First-principles data

## CsNa$_2$BiBr$_6$ (space group R3), biaxial ε$_∥$ = +2.4%, (0001) plane
PET-OMat-S (machine-learned potential) results
strain-induced change in total energy: 2.760 meV/atom
direction-averaged in-plane stress σ$_{ip}$ (positive for tension): 0.476 GPa

## GeSi8C (space group R3m), +0.5% biaxial strain in the (10-10) plane
r2SCAN results
wavenumber of the lowest-lying optical phonon at the Brillouin zone centre (negative if imaginary): 75.68 cm-1